Computed values

With r2SCAN, we obtain for HfO2 with the monoclinic P21/c structure, Ba acceptors on 6.25% of the cation sublattice, O-site vacancies (3.12%) providing charge compensation (in-plane lattice fixed to the polar phase's (001) plane at +2% biaxial strain, most stable orientation of this phase, one Hf30Ba2O62 special quasirandom structure) (remark: not checked against measurements; the monoclinic phase is strongly distorted) an energy relative to the polar Pca21 film of -44.6 meV per formula unit.

Calculations on Sn on Hf's site next to Ti on Hf's site in monoclinic HfO2 (P21/c) (charge +1, spin 1/2, about C1 symmetry, nucleus: Sn with 7 O at 2.03 to 2.37 Å, part of the defect, 2.27 Å from the atom with the most spin) with DD-PBE0 on HSE06 geometries (remark: the isotropic part lacks core polarization) yield an isotropic ¹¹⁹Sn hyperfine coupling a of 72.5 MHz and an axial ¹¹⁹Sn hyperfine coupling b (A∥ = a + 2b) of 3.39 MHz.

With r²SCAN+rVV10 with HSE06 band edges, we obtain for the Rh(Pb) defect in galena (PbS) (Fm-3m, cubic) (remark: a charge may not be stable; this method missed its lab check) a lowest stable charge of -3 e.

Calculations on the band of the Mo-O stretch of O bonded to Mo and Zr (the lower in wavenumber of 2 such; one mode per cell) at the reacting site after the step MoO2Cl2 → MoO2Cl* + Cl* on adsorbate-free monoclinic ZrO2(-111) (1.3 nm² surface cell) with rev-vdW-DF2 (remark: such values missed their lab check in r2SCAN+rVV10; the product may have lower forms) yield a harmonic wavenumber of 820 cm-1.

With optB88-vdW//rev-vdW-DF2, we obtain for the reaction MoH2Cp2* → MoHCp2* + H* on Mo(321) precovered with 10.8 NH per nm² (supercell area of 1.67 nm²) (remark: the same calculation in rev-vdW-DF2 missed its lab check on clean surfaces' barriers; a pose with a barely broken bond is lower; an adsorbed state may be short-lived; no saddle, as the path falls straight to the products) an energy of the proposed path's top above the adsorbed reactant of 0.63 eV.

Calculations on an O atom (bonded to 2 In and 2 Zn at 1.91 to 2.23 Å) (the higher in coupling of 2 such) in amorphous In-Ga-Zn oxide (In:Ga:Zn = 5:1:3) (defect-free, quenched sample 5) with LAK on r²SCAN geometries (remark: such values missed their lab check; a learned potential made the glass) yield a quadrupole coupling C_Q of ¹⁷O of 0.93 MHz.

With harmonic transition-state theory on optB88-vdW//rev-vdW-DF2, we obtain for the reaction Si3H8* → SiH3SiH2* + SiH3* on Si-terminated tetragonal MoSi2(112) precovered with 3.6 (Cp) per nm² (supercell area of 1.65 nm²) (remark: the same calculation in rev-vdW-DF2 missed its lab check on clean surfaces' barriers; the layer rearranges into a higher form than its reference, and a lower one may exist; the barrier may be too high, as the path starts above the reactants' lowest state; the search may have missed a lower arrangement of the layer) a log10 of the backward rate constant in s⁻¹ (300 °C, per site at unit coverages) of 0.7.

With HSE06, we obtain for wurtzite-type ZnO with sodium substituted on 16.7% and boron on 16.7% of the cation sites (zero pressure, one Zn32Na8B8O48 SQS) (remark: not checked against measurements) an electromechanical coupling kt² of 11.0 %.

Calculations on the oxidative addition RuCl2(CO)2(g) + CH4(g) → RuH(CH3)Cl2(CO)2(g) with transition-state theory with Eckart tunneling on ωB97M-V//ωB97X-D3(BJ) (remark: this method missed its lab check on rates; a lower saddle may exist; may be far slower at low pressure) yield a log10 of the reaction probability per collision (100 °C, high-pressure limit) of -23.0, a log10 of the reaction probability per collision (200 °C, high-pressure limit) of -19.0, a log10 of the reaction probability per collision (300 °C, high-pressure limit) of -16.3 and a log10 of the reaction probability per collision (400 °C, high-pressure limit) of -14.4.

With r2SCAN, we obtain for an O atom (bonded to 2 Ga and 1 Zn; 3.67 Å from the defect) at interstitial H (charge +1; as a hydroxyl; nearest metals Zn at 2.4 Å, Ga at 2.5 Å, Ga at 2.8 Å, Ga at 2.8 Å and Ga at 2.9 Å) in Ga-Zn-O in the amorphous phase (Ga:Zn at. ratio 2:1) (remark: not checked against measurements; a learned potential made the glass; includes a lasting rearrangement of the glass; without the cell's charged background, about 0.2 eV higher per unit of positive charge; with the core hole its sign may differ) an initial-state O 1s binding-energy shift (relative to its element's mean in the defect-free film) of -0.56 eV and an initial-state O 1s binding-energy shift (relative to the same atom without the defect) of -0.27 eV.

Calculations on Se on Si's site next to Te on Si's site in diamond cubic Si (Fd-3m) (charge +1, spin 1/2, about C3v symmetry, nucleus: Si with 4 Si at 2.36 Å, 5.81 Å from the atom with the most spin, mean of 6 alike) with HSE06 (remark: probably depends on the cell's size; sensitive to the k-mesh; the isotropic part lacks core polarization) yield a principal ²⁹Si hyperfine value (smallest in size) of -16.6 MHz, a principal ²⁹Si hyperfine value (middle in size) of -16.8 MHz and a principal ²⁹Si hyperfine value (largest in size) of -18.0 MHz.

Calculations on gaseous Ru(C2H4)(CO) (name: carbonyl(ethylene)ruthenium) with binary-encounter-Bethe (BEB) theory on G0W0 levels//ωB97X-D3(BJ) (remark: not checked against measurements; a ground state's spin is unsure) yield a total electron-impact ionization cross section at 50 eV of 16.3 Å², a total electron-impact ionization cross section at 70 eV of 17.1 Å², a total electron-impact ionization cross section at 100 eV of 16.6 Å², a total electron-impact ionization cross section at 200 eV of 13.3 Å², a total electron-impact ionization cross section at 500 eV of 7.89 Å² and a total electron-impact ionization cross section at 1000 eV of 4.80 Å².

With r2SCAN, we obtain for the rock-salt phase of Al0.67Sc0.33N containing 2.08 at.% Si (cation basis) and 2.08 at.% C (anion basis) (zero pressure, one Al31Sc16SiCN47 SQS) (remark: the same calculation in HSE06 missed its lab check) a calculated band gap (counting any defect levels) of 1.69 eV.

Calculations on Ni(CH2CHCH2)2 on Ni/Si-terminated NiSi(111) with 2.6 preadsorbed N(CH3)2 per nm² (supercell area of 1.16 nm²) with rev-vdW-DF2 (remark: the layer rearranges into a higher form than its reference, and a lower one may exist) yield a shortest bond from adsorbate Ni to surface Si of 2.28 Å, a shortest bond from adsorbate Ni to surface Ni of 2.70 Å, a shortest bond from adsorbate C to surface Ni of 2.09 Å, a shortest bond from adsorbate C to surface Si of 1.95 Å, a longest Ni-C bond length within the adsorbate of 2.27 Å and a longest C-C bond length within the adsorbate of 1.47 Å.

With LC-ωPBE-D3(BJ)/SMD//B3LYP-D4, we obtain for the aqueous cleavage of the Si-N bond of Si(NH2)(OH)2-NH2 (a cluster model of silicon nitride) by H2F3⁻ (3 further explicit waters, etchant at 1 mol/L, an alternative to the lowest path found, associative path) (remark: this method missed its lab check; ωB97M-V's Si-N barriers are far below those from measured etch rates) a Gibbs energy barrier at 25 °C (largest rise from the reactants or any minimum reached first) of 37.1 kJ/mol.

Calculations on the band of the rock of CH3 bonded to Hf (the higher in wavenumber of 2 such; one mode per cell) at the reacting site after the step O-H* + Hf(MeCp)2Me(OMe) → O-Hf(MeCp)2Me* + MeOH on α-cristobalite SiO2(101) with a single-silanol density of 4.9 nm⁻² (1.6 nm² surface cell) with r²SCAN+rVV10 (remark: such values missed their lab check in r2SCAN+rVV10; the product may have lower forms) yield a harmonic wavenumber of 761 cm-1 and a harmonic wavenumber with D in place of H of 570 cm-1.

Calculations on diamond (Fd-3m) with Sn on 1.56% of the C sites (2.8×10²¹ cm⁻³) (periodic array of neutral dopants, at the undoped r2SCAN lattice, no spin-orbit coupling) with LAK on r²SCAN geometries (remark: not checked against measurements) yield a shift of the valence band edge on doping (aligned at the host's cores) of 0.599 eV, a spectral weight kept by the valence band edge of 62 %, a share of the valence band edge on Sn of 16 %, a shift of the conduction band edge on doping (aligned at the host's cores) of -0.034 eV, a spectral weight kept by the conduction band edge of 91 % and a share of the conduction band edge on Sn of 4.1 %.

With r2SCAN, we obtain for an In atom (bonded to 5 O; to 6 O without the defect; 2.50 Å from the defect) at an O vacancy (charge +2; the missing O was bonded to 2 In and 2 Zn; nearest metals Zn at 2.2 Å, In at 2.5 Å, Zn at 2.6 Å, In at 2.7 Å and Zn at 3.6 Å) in amorphous In-Ga-Zn oxide (In:Ga:Zn = 3:1:1) (remark: not checked against measurements; a learned potential made the glass; without the cell's charged background, about 0.2 eV higher per unit of positive charge; with the core hole its sign may differ) an initial-state In 1s binding-energy shift (relative to its element's mean in the defect-free film) of 0.44 eV and an initial-state In 1s binding-energy shift (relative to the same atom without the defect) of 0.58 eV.

With binary-encounter-Bethe (BEB) theory on G0W0 levels//ωB97X-D3(BJ), we obtain for gaseous Mo(CO)2(PH3) (name: dicarbonyl(phosphine)molybdenum) (remark: not checked against measurements) an electron-impact ionization rate coefficient (Maxwellian electrons, kT = 2 eV) of 1.8e-15 m³/s, an electron-impact ionization rate coefficient (Maxwellian electrons, kT = 3 eV) of 8.8e-15 m³/s, an electron-impact ionization rate coefficient (Maxwellian electrons, kT = 5 eV) of 3.9e-14 m³/s and an electron-impact ionization rate coefficient (Maxwellian electrons, kT = 10 eV) of 1.6e-13 m³/s.

With harmonic transition-state theory on rev-vdW-DF2, we obtain for the reaction Ni(iPr-amd)2* → Ni(iPr-amd)* + iPr-amd* on Al/Ni-terminated NiAl(110) precovered with 1.8 CH3CH(CH2)CH3 per nm² (1.64 nm² cell, iPr-amd: N,N'-diisopropylacetamidinate) (remark: this method missed its lab check on clean surfaces' barriers; the barrier may be far too high, as the path may not begin at the reactant's lowest pose; the surface itself rearranges; the layer rearranges into a higher form than its reference, and a lower one may exist; any barrier to entering the layer is left out; may be too fast, as any rise to the separated fragments isn't counted) a log10 of the reaction probability per collision from the gas (300 °C, if the layer doesn't block it) of -9.7.

Calculations on the (Al(Si) + V(C)) complex in 4H-SiC (P63mc, hexagonal) (Si on h and C on k, m = 0 μB at charge -1, m = 1 μB at charge -2, q = -1 in a metastable configuration) with HSE06 (remark: the spin is unsure) yield a transition level above valence band (-1/-2) of 3.04 eV and a transition level below conduction band (-1/-2) of 0.10 eV.

Calculations on the reaction Pt(CH2CHCH2)* + O* → Pt(CH2CHCH)* + OH* on Pt(111) with rev-vdW-DF2 (remark: this method puts whole depositions too far uphill) yield a reaction energy (each species adsorbed separately) of 0.26 eV.

Calculations on an extra K atom in amorphous TeO2 (charge +1, mean over cells) with r2SCAN (remark: a learned potential made the glass) yield a Bader charge of K (at the start of migration) of 0.85 e, a net spin moment (at the start of migration) of 0.0 μB, a distance from K to its nearest atom (at the start of migration) of 2.47 Å and a strain energy of the glass (at the start of migration) of 0.59 eV.

Calculations on gaseous Pb(OH)3 (name: trihydroxolead) with binary-encounter-Bethe (BEB) theory on G0W0 levels//ωB97X-D3(BJ) (remark: not checked against measurements; too low, as an outer core shell is left out) yield a total electron-impact ionization cross section at 10 eV of 0.0191 Å², a total electron-impact ionization cross section at 12 eV of 0.269 Å², a total electron-impact ionization cross section at 15 eV of 1.41 Å², a total electron-impact ionization cross section at 20 eV of 3.57 Å², a total electron-impact ionization cross section at 30 eV of 6.62 Å² and a total electron-impact ionization cross section at 50 eV of 9.37 Å².

With HSE06 on r²SCAN geometries, we obtain for an O atom (bonded to 1 In and 3 Zn; 3.03 Å from the defect) at an O vacancy holding two H (charge 0; as two H on metals; the missing O was bonded to 1 In, 1 Ga and 2 Zn; nearest metals In at 2.1 Å, Zn at 2.1 Å, Zn at 2.1 Å, Ga at 2.5 Å and Zn at 3.4 Å) in amorphous mixed oxide of indium, gallium and zinc in the atomic proportions 1:1:2 (remark: such values missed their lab check; a learned potential made the glass) a quadrupole coupling C_Q of ¹⁷O of 4.32 MHz.

Calculations on CH3CHCH2(ads) → CH2CHCH2(ads) + H(ads) on Ir(211) at a CO precoverage of 7.3 nm⁻² (supercell area of 1.09 nm²) with harmonic transition-state theory on r²SCAN+rVV10//rev-vdW-DF2 (remark: the same calculation in rev-vdW-DF2 missed its lab check on clean surfaces' barriers; the layer rearranges into a higher form than its reference, and a lower one may exist; the layer rearranges into a lower form than its reference; the layer has a lower arrangement that the search missed; the barrier may be too high, as the path starts above the reactants' lowest state) yield a log10 of the backward rate constant in s⁻¹ (300 °C, per site at unit coverages) of 6.5.

With LAK on r²SCAN geometries, we obtain for an O atom (bonded to 4 In; 2.56 Å from the defect) at an O vacancy (charge +2; the missing O was bonded to 4 In; nearest metals In at 2.2 Å, In at 2.4 Å, In at 2.6 Å, Ga at 2.7 Å and In at 2.8 Å) in amorphous In-Ga-Zn oxide (In:Ga:Zn = 2:3:1) (remark: such values missed their lab check; a learned potential made the glass) a quadrupole coupling C_Q of ¹⁷O of -2.56 MHz.

Calculations on Ti on Hf's site in a stack of amorphous HfO2 between Ru(0001) electrodes (2.8 Å from the outermost atomic plane of the electrode at interface 1, coordinated by 5 O and 3 Ru, 10.5×10¹³ cm⁻²) with LAK (remark: one site in one model; includes a wider rearrangement of the stack; another form of the defect shifts it differently; only its sign was checked against measurements) yield a shift of the electron barrier (positive if the effective work function rises) of 0.18 eV.

Calculations on an N atom (in C11H24N3Zr, which has no bond to the surface; bonded to 2 C and Zr; one of 2 alike) of reacted ZrCp(NMe2)3 (turned into C11H24N3Zr (with H from the slab, with no bond to the surface)) on Ru(0001) fully covered with fcc-site H (adsorbed at a surface density of 0.99 × 10¹⁴ per cm²) with RPBE ΔSCF on r²SCAN+rVV10 geometries (remark: not checked against measurements; other products may be lower; the hole is probably overscreened in this small cell; a charge-transfer final state, so the main line may lie higher) yield a core-level N 1s binding-energy shift (relative to N bonded to 2 C and Zr in gaseous ZrCp(NMe2)3, a mean over 3 such atoms, after adding the adsorbate-free surface's work function) of 1.32 eV.

With optB88-vdW//rev-vdW-DF2, we obtain for the reaction Hf(NH2)I* → Hf(NH2)* + I* on Hf/N-terminated HfN(100) (remark: this method puts whole depositions too far uphill) a reaction energy (each species adsorbed separately) of 0.86 eV.

With r²SCAN with semicore states, we obtain for an O atom (bonded to 3 Ga at 1.85 to 1.87 Å) in Ga-Zn-O in the amorphous phase (Ga:Zn at. ratio 5:1) (quenched structure 8, no defects) (remark: such values missed their lab check; a learned potential made the glass) a quadrupole coupling C_Q of ¹⁷O of 6.01 MHz.

Calculations on an ordered monolayer of the alcohol C10H5F17O (R-OH → RO* + H*, R = 1H,1H,2H,2H-perfluorodecyl, H* on a surface anion) on α-Al2O3 (surface orientation (1-102), no adsorbates) (surface density 3.08 molecules per nm², 3 in each cell) with rev-vdW-DF2 (remark: this kind of calculation missed its lab check; such changes were mostly too negative) yield a change in work function on coating (the step in the vacuum level, with no band bending) of 0.24 eV.